β-trisilicon tetranitride, gallium-on-silicon substitution, charge -1 by r²SCAN + T-matrix (remark: not checked against measurements; the defect's scattering is probably a little low; a weak resonance can come from the cell's size; this method makes the pure crystal's conductivity far too high) -> resonant phonon-scattering frequency 5.1 THz
ZB indium monophosphide, titanium-on-indium substitution, charge +1 by PBEsol (partly with r²SCAN force constants) + T-matrix (remark: not checked against measurements; the defect's scattering is probably a little low; a weak resonance can come from the cell's size) -> resonant phonon-scattering frequency 2.8 THz
B3 aluminum monophosphide, antimony-on-aluminum substitution, charge +2 by HSE06 (partly with r²SCAN force constants) + T-matrix (remark: not checked against measurements; the defect's scattering is probably a little low; a weak resonance can come from the cell's size) -> resonant phonon-scattering frequency 2.7 THz
zinc-blende GeSi, vanadium-on-silicon substitution, ordered model, charge -1, 2 unpaired electrons by PBEsol (partly with r²SCAN force constants) + T-matrix (remark: not checked against measurements; leaves out scattering by the defect's spin or reorientation; from a small supercell, whose images affect the defect strongly; the real, disordered material conducts heat much less well) -> resonant phonon-scattering frequency 2.0 THz
wurtzite zinc monoxide, phosphorus-on-zinc substitution, charge +3 by HSE06 (partly with r²SCAN force constants) + T-matrix (remark: not checked against measurements; the defect's scattering is probably a little low; a weak resonance can come from the cell's size) -> resonant phonon-scattering frequency 1.9 THz
wurtzite AlN [P63mc], Ba on Al's site, charge -1 by HSE06 (partly with r²SCAN force constants) + T-matrix (remark: not checked against measurements; the defect's scattering is probably a little low; a weak resonance can come from the cell's size; from a small supercell, whose images affect the defect strongly) -> resonant phonon-scattering frequency 2.6 THz
4H-carborundum [P6$_3$mc], fluorine-on-carbon substitution, 4H polytype, hexagonal (h) C site, charge +1, F relaxed off the site by r²SCAN + T-matrix (remark: not checked against measurements; the defect's scattering is probably a little low; a weak resonance can come from the cell's size) -> resonant phonon-scattering frequency 4.0 THz
ZB gallium monoarsenide, phosphorus-on-gallium substitution, charge +2 by r²SCAN + T-matrix (remark: not checked against measurements; the defect's scattering is probably a little low; a weak resonance can come from the cell's size) -> resonant phonon-scattering frequency 3.5 THz
C [Fd-3m], Ag on C's site, neutral, 3 unpaired electrons by r²SCAN + T-matrix (remark: not checked against measurements; leaves out scattering by the defect's spin or reorientation) -> resonant phonon-scattering frequency 5.4 THz
ZnInGaO$_4$ (IGZO) [R3m], tungsten-on-indium substitution, ordered model, charge +3 by PBEsol (partly with r²SCAN force constants) + T-matrix (remark: not checked against measurements; the defect's scattering is probably a little low; a weak resonance can come from the cell's size; the change in the bonds probably reaches beyond the atoms calculated; the real, disordered material conducts heat much less well) -> resonant phonon-scattering frequency 1.5 THz
germanium-I, substitutional rhodium impurity, charge -1 by r²SCAN + T-matrix (remark: not checked against measurements; rough, as its electronic state depends on the k-points) -> resonant phonon-scattering frequency 1.0 THz
zinc-blende gallium monophosphide [F$\bar{4}$3m], indium-on-gallium substitution, neutral by HSE06 (partly with r²SCAN force constants) + T-matrix (remark: not checked against measurements) -> resonant phonon-scattering frequency 2.3 THz
B1 magnesium monoxide, titanium-on-magnesium substitution, charge +2 by HSE06 (partly with r²SCAN force constants) + T-matrix (remark: not checked against measurements; the defect's scattering is probably a little low; a weak resonance can come from the cell's size) -> resonant phonon-scattering frequency 6.1 THz
wurtzite gallium mononitride, chlorine-on-nitrogen substitution, charge +2 by HSE06 (partly with r²SCAN force constants) + T-matrix (remark: not checked against measurements; the defect's scattering is probably a little low; a weak resonance can come from the cell's size) -> resonant phonon-scattering frequency 3.3 THz
zinc-blende aluminium arsenide [F$\bar{4}$3m], copper-on-aluminum substitution, charge -2 by PBEsol (partly with r²SCAN force constants) + T-matrix (remark: not checked against measurements; the defect's scattering is probably a little low; a weak resonance can come from the cell's size) -> resonant phonon-scattering frequency 1.9 THz
cubic indium monoarsenide [F$\bar{4}$3m], vacant As lattice site, charge +1 by r²SCAN + T-matrix (remark: not checked against measurements; the defect's scattering is probably a little low; a weak resonance can come from the cell's size; the host's gap nearly or wholly closes in this functional; a lower structure may have been missed; this charge state may not be the stable one) -> resonant phonon-scattering frequency 2.4 THz